crystal, space group, theory, volume per atom [Å3/atom]
YIn2Ga9N12, P1, PET-OMat-S (machine-learned potential), 12.9